Formula; Functional; Remark; Energy of the substitutional Mo above the most stable state of Mo there [eV]; Energy of the pair of substitutional Mo and a vacancy on Rh sites above the most stable state of Mo there [eV]
diffusion of Mo along the Σ11 (113)[1-10] symmetric tilt GB in fcc Rh; RPBE; the same calculation in r2SCAN missed its lab check; 0.00; 1.37